First-principles data

## hexagonal GaInO3 (space group P6_3/mmc, No. 194), (10-10)-oriented surface
band alignment in G0W0 (on r²SCAN's bands) results
G0W0 ionization potential: 7.84 eV
depth of the G0W0 conduction band minimum below the vacuum level at the most stable surface: 4.11 eV